DFT results

Crystal, Symmetry, System, Functional, Remark, Result
rhombohedral BiFeO3, R3c, -, LDA+U, doubtful, hole conductivity effective mass (directional harmonic mean) 1.660 mₑ
anti-Ruddlesden-Popper Ba4Sb2O, -, -, PBEsol, -, hole conductivity effective mass (directional harmonic mean) 0.207 mₑ
ordered W0.5Mo0.5Te2, P-6m2, (0001) in-plane biaxial strain of +3%, rev-vdW-DF2, -, hole conductivity effective mass (directional harmonic mean) 1.116 mₑ; ⟨σ∥⟩ (tension positive) 4.132 GPa
TiSi3Ge4, P-43m, -, PBE, -, hole conductivity effective mass (directional harmonic mean) 3.243 mₑ; Voigt–Reuss–Hill shear modulus 23.50 GPa; VRH Young's modulus 63.10 GPa; stiffness matrix element C11 93.80 GPa; stiffness matrix element C12 53.21 GPa
AlB3N2As2, Pmm2, -, rev-vdW-DF2, -, hole conductivity effective mass (directional harmonic mean) 0.306 mₑ
In2B3N5, Fmm2, -, vdW-DF-cx, doubtful, hole conductivity effective mass (directional harmonic mean) 1.066 mₑ
cotunnite (PbCl2), Pnma, +3.6% biaxial strain in the (010) plane, PBE, doubtful, hole conductivity effective mass (directional harmonic mean) 4.287 mₑ
Si2GeO6, C2, (001) in-plane biaxial strain of -1%, PBEsol, doubtful, hole conductivity effective mass (directional harmonic mean) 3.528 mₑ
B3P2As, I-4m2, +0.5% uniaxial strain along [100], r2SCAN+D3(BJ), -, hole conductivity effective mass (directional harmonic mean) 0.253 mₑ; total energy per atom referenced to zero strain 0.276 meV per atom; uniaxial stress (tension positive) 1.876 GPa
ordered Ga0.75Al0.25P0.25As0.75, R3m, (0001) in-plane biaxial strain of +1%, PBE+D4, -, hole conductivity effective mass (directional harmonic mean) 0.140 mₑ
GaAl5P6, Cm, (100) in-plane biaxial strain of +2%, LDA, -, hole conductivity effective mass (directional harmonic mean) 0.307 mₑ
MgSnO2, Amm2, -, SCAN, -, hole conductivity effective mass (directional harmonic mean) 0.613 mₑ
Sc2LuAlO6, P-6m2, -, PBEsol, -, hole conductivity effective mass (directional harmonic mean) 1.143 mₑ
Pb3HfZrSnO9, P3m1, -, PBEsol, -, hole conductivity effective mass (directional harmonic mean) 0.913 mₑ
ordered Mg0.5Cd0.5SnO3, R3, 16 GPa, PBEsol, -, hole conductivity effective mass (directional harmonic mean) 2.176 mₑ
ordered PbZr0.5Ti0.5O3, Fm-3m, -, r2SCAN, -, hole conductivity effective mass (directional harmonic mean) 0.477 mₑ
vacancy-ordered double perovskite K2PtI6, Fm-3m, -, r2SCAN, doubtful, hole conductivity effective mass (directional harmonic mean) 0.812 mₑ
CsLuS2O8, C2/m, (100) in-plane biaxial strain of +1.5%, PBE, doubtful, hole conductivity effective mass (directional harmonic mean) 3.760 mₑ
GaAlAs2, Cm, -1.6% uniaxial strain along [100], PW91, -, hole conductivity effective mass (directional harmonic mean) 0.165 mₑ
Cs2SnBr3I3, R3m, (11-20) in-plane biaxial strain of -2%, r2SCAN, -, hole conductivity effective mass (directional harmonic mean) 0.804 mₑ; total energy per atom referenced to zero strain 2.524 meV per atom; ⟨σ∥⟩ (tension positive) -0.457 GPa
ordered Hf0.5Zr0.5O2, Pmmn, uniaxially strained by +1.6% along [100], PBEsol, doubtful, hole conductivity effective mass (directional harmonic mean) 1.166 mₑ
LaYIn2O6, P3m1, at 9 GPa, mBJ, -, hole conductivity effective mass (directional harmonic mean) 3.836 mₑ
Li2W2O7, P-1, -, PBEsol, doubtful, hole conductivity effective mass (directional harmonic mean) 5.059 mₑ
ordered InAl0.5Ga0.5S3, P1, -, PBEsol, doubtful, hole conductivity effective mass (directional harmonic mean) 0.767 mₑ